DFT results

Formula; Space group; Case; Functional; Remark; Result
a-InGaZnO₄ (cooling rate 270 K/ps); -; "O atom (of a hydroxyl; neighbours Ga at 2.00 Å (which has 4 O), Zn at 2.04 Å (4 O), Zn at 2.10 Å (4 O); H at 0.983 Å; 0.98 Å from the defect) at interstitial H (charge +1; as a hydroxyl; nearest metals Ga at 2.4 Å, Zn at 2.4 Å, Zn at 2.6 Å, Zn at 2.9 Å and Zn at 3.2 Å)"; LAK with a full core hole on r²SCAN geometries; "such values missed their lab check; a learned potential made the glass"; "shift of the onset of the O K-edge absorption (relative to the same atom without the defect) 2.69 eV; shift of the centroid of the O K-edge absorption (relative to the same atom without the defect) 1.12 eV"
pristine W(110); -; "Cl atom (in Cl4Mo; bonded to Mo, and to 3 W of the surface; one of 2 alike) of the adsorbed product of the step MoCl5 → MoCl4* + Cl*, surface coverage 0.88 nm⁻²"; r²SCAN ΔSCF on r²SCAN+rVV10 geometries; "its lab check passed, but had no case like this; the product may have lower forms"; core-level Cl 2p3/2 binding energy (from the Fermi level, calibrated to one measured line) 199.62 eV
Σ11 (77-1)/(-5-57)[1-10] asymmetric tilt grain boundary in fcc Ag; -; -; r2SCAN meta-GGA; a lower structure may exist; shortest Ag-Ag distance 2.68 Å
AsH₃ on the bare (010) surface of orthorhombic NiSi (Pnma, b the shortest lattice parameter); -; coverage 0.89 × 10¹⁴ cm⁻², molecular state; r²SCAN+rVV10; "the thin slab distorts; the surface is metastable, as it has a lower form; at best metastable, as a reacted form is lower in r2SCAN+rVV10"; "deformation energy of the surface 0.10 eV; deformation energy of the adsorbate 0.05 eV; interaction energy of the deformed adsorbate and surface -1.14 eV; nonlocal dispersion term of the adsorption energy -0.22 eV; zero-point energy change on adsorption 0.06 eV; highest harmonic wavenumber of the adsorbate 2218 cm-1"
HCl-dosed m-ZrO₂(-111), initially clean, at an uptake of 10.5 HCl nm⁻²; -; simulation cell with a 1.33 nm² cross-section parallel to the surface; rev-vdW-DF2//r²SCAN+rVV10; a rebuilt layer, which a real surface needn't reach; shift of the vacuum level from the unmodified surface (against the potential deep in the slab) 0.50 eV
interstitial O in amorphous In-Ga-Zn oxide (In:Ga:Zn = 4:1:1); -; at a site where it rests at charge 0 as a peroxide ion, with O bonded to In at 2.21 Å, In at 2.24 Å, and O bonded to In at 2.16 Å, In at 2.19 Å, In at 2.36 Å, Fermi level at the conduction band minimum, against ½O2; HSE06 (relaxed in HSE06); "a learned potential made the glass; not checked against measurements, and a related check on crystals missed; one site in one model; includes a lasting rearrangement of the glass"; formation energy (charge -1) 0.54 eV
the reaction CNH* → CN* + H* on Ru/Si-terminated CsCl-type RuSi(110); -; -; r²SCAN+rVV10//rev-vdW-DF2; not checked against measurements; reaction energy (each species adsorbed separately) 0.44 eV
wurtzite AlN with 8.33% Y on the cation sublattice; -; unstressed, disorder represented by a single Al₄₄Y₄N₄₈ quasirandom cell; HSE06 hybrid DFT; this method missed its lab check; calculated band gap (counting any defect levels) 4.97 eV
low-cristobalite SiO₂ (101) facet terminated by single silanols at 4.9/nm²; -; "Hf atom (in C2H7HfO2S; bonded to 2 O and S, and to 2 O of the surface) of the adsorbed product of the step O-Hf(OMe)3* + H2S → O-Hf(OMe)2(SH)* + MeOH (earlier: Hf(OMe)4 monomer binds at O-H and loses OMe as MeOH), surface coverage 0.61 nm⁻²"; PBEsol ΔSCF on r²SCAN+rVV10 geometries; "its lab check passed, but had no case like this; its calibration, in a metal, may not carry over; the product may have lower forms; less sure for a transition metal in a compound"; core-level Hf 4f7/2 binding energy (from the vacuum level of the adsorbate-free surface, calibrated to one measured line) 21.84 eV
SiCl3F adsorbed on Si-terminated NbSi2(10-12); -; -; rev-vdW-DF2; -; "F-Si bond length within the adsorbate 1.59 Å; Si-Cl bond length within the adsorbate 2.03 Å"
bare Co(0001); -; etch step HCl(g) → Cl (on 3 Co) + H (on 3 Co) (HCl breaking its H-Cl bond), 0.84 nm² cell; RPBE//r²SCAN+rVV10; not checked against measurements; "adsorption energy before reaction (negative if bound) 0.07 eV; reaction energy (from the separated reactants to the product) -1.28 eV"
the gas-phase reaction Zn(C2H5)F → ZnHF + C2H4; -; -; ωB97M(2)//PBE0-D3(BJ); the same calculation in ωB97M-V missed its lab check on main-group barriers; activation enthalpy at 298 K (one step) 232.0 kJ/mol
Ag_3 cluster on uncovered β-Si₃N₄(0001); -; minimum-energy configuration found, non-reacted with the surface; DFT (PBEsol); "the same calculation in r2SCAN+rVV10 missed its lab check; the surface is metastable, as it has a lower form; the flat form isn't level"; "binding energy per atom against isolated adatoms (positive if bound) 0.16 eV; energy to detach one atom as an isolated adatom 0.19 eV; energy per atom relative to the bulk metal 0.50 eV; binding energy per atom against free atoms (positive if bound) 2.59 eV"
aqueous half-reaction [CrO3F]⁻ + 2 H2O + 3 H⁺ + 3 e⁻ ⇌ [CrF(OH)3(H2O)2]⁻; -; -; PBE0-D3(BJ)/SMD//B3LYP-D4 with no outer waters; "the same calculation in ωB97M-V/SMD missed its lab check; the method's mean absolute error on like measurements is 0.38 V"; standard reduction potential vs SHE 0.96 V
amorphous Ga2O3; -; "O atom (neighbours Ga at 1.87 Å (which has 4 O), Ga at 1.89 Å (4 O), Ga at 2.14 Å (5 O); 2.82 Å from the defect) at an O vacancy (charge +1; the missing O was bonded to 3 Ga; nearest metals Ga at 1.7 Å, Ga at 2.0 Å, Ga at 2.3 Å, Ga at 3.1 Å and Ga at 3.6 Å)"; LAK on r²SCAN geometries; "not checked against measurements; a learned potential made the glass; this form is never the stable one in HSE06"; "isotropic ¹⁷O hyperfine coupling -72.1 MHz; principal ¹⁷O hyperfine value (smallest in size) -60.7 MHz; principal ¹⁷O hyperfine value (middle in size) -61.6 MHz; principal ¹⁷O hyperfine value (largest in size) -94.0 MHz"
Cu(110) surface carrying 1.4 adsorbed oxygen atoms per nm², with no termination before adsorption; -; simulation cell with a 0.72 nm² cross-section parallel to the surface; r²SCAN+rVV10; from a provisional projection; "mean ICOHP of the intact back bonds to Cu before the modification (surface Cu bonded to 1 O of the added atoms) -0.89 eV; mean ICOHP of the intact back bonds to Cu after the modification (surface Cu bonded to 1 O of the added atoms) -0.75 eV"
wurtzite AlN; P63mc; vacancy of N, charge +3, atom: N with 5 Al at 1.93 to 2.20 Å, 4.8 Å from the defect; PBEsol ΔSCF on r²SCAN geometries; such values missed their lab check; core-level N 1s binding-energy shift (relative to the perfect crystal) 1.71 eV
diamond cubic Si; Fd-3m; interstitial Re, charge -1, spin 1, about Td symmetry, nucleus: Si with 4 Si at 2.35 to 2.36 Å, 4.49 Å from the atom with the most spin, mean of 12 alike; PBEsol on HSE06 geometries; "sensitive to the k-mesh; the isotropic part lacks core polarization"; "isotropic ²⁹Si hyperfine coupling a -9.88 MHz; axial ²⁹Si hyperfine coupling b (A∥ = a + 2b) -0.13 MHz"
bare (100) face of TiN; -; "reaction [C4H9S]* + Ru(dmbd)(CO)3 → [C4H9S]Ru(dmbd)(CO)2* + CO (Ru(dmbd)(CO)3 = tricarbonyl(2,3-dimethylbutadiene)ruthenium) at a full inhibitor layer of butanethiol (bound by BuSH → C4H9S* + ½ H2; 5.6 per nm²), less one molecule per cell,, cell footprint 1.78 nm²"; optB88-vdW//r²SCAN+rVV10; "not checked against measurements; a spectator ligand has slipped on or left its metal; the reference layer relaxed to a lower form; the separated products may be too high"; reaction energy (from the separated reactants to the separated products) 1.93 eV
free-standing HfO₂ slab (parent phase: polar orthorhombic Pca21, orientation: (001), cation layers: 6); -; polar axis c, 1×2 cell, with 2 × (OH⁻ added on the positive face and H⁺ added on the negative face), doped with 1 Al for Hf and 1 interstitial H per 52 Å² cell, dopants in the outermost cation layer at the polarization's positive face; r²SCAN+rVV10; not checked against measurements; solution energy (taking up corundum and H2O and giving off monoclinic HfO2) -1.016 eV per Al
isolated neutral F–As diatomic system; -; ΔE = E_pair − ΣE_atom, lowest electronic state identified; scalar-relativistic Hartree-Fock; not checked against measurements; "interaction energy (1 Å apart) 39.56 eV; interaction energy (1.1 Å apart) 20.85 eV; interaction energy (1.2 Å apart) 10.06 eV; interaction energy (1.3 Å apart) 3.948 eV; interaction energy (1.4 Å apart) 0.573 eV; interaction energy (1.5 Å apart) -1.185 eV"
a-TiO₂ with a surface OH coverage of 4.1 per nm²; -; "MoCl5 adsorbed on a full inhibitor layer of bis(dimethylamino)dimethylsilane (bound by SiMe2(NMe2)2 + H* → SiC4H12N* + C2H7N; 2.0 per nm²), less one molecule per cell,, cell footprint 1.46 nm²"; r²SCAN+rVV10; one patch of a glass that a learned potential made; "shortest distance from the molecule's Cl to the surface's H 2.31 Å; shortest distance from the molecule's Cl to the surface's Ti 2.51 Å; shortest distance from the molecule's Mo to the surface's O 1.93 Å; height of the precursor's Mo above the undisturbed layer's top heavy atom -0.7 Å; net Bader charge of the adsorbed molecule -0.24 e"
dissociative attachment process e + InBrI → Br + InI⁻ in the gas phase; -; -; ωB97M-V//ωB97X-D3(BJ); not checked against measurements; thermochemical threshold energy at 0 K 0.81 eV
WSi2; I4/mmm; Au migration by the vacancy mechanism, on W's site, paired with a vacancy of W; PBEsol on r²SCAN geometries; "the same calculation in r2SCAN missed its lab check; may not be converged with the cell's size; an upper bound"; activation energy of diffusion at a fixed vacancy concentration 6.36 eV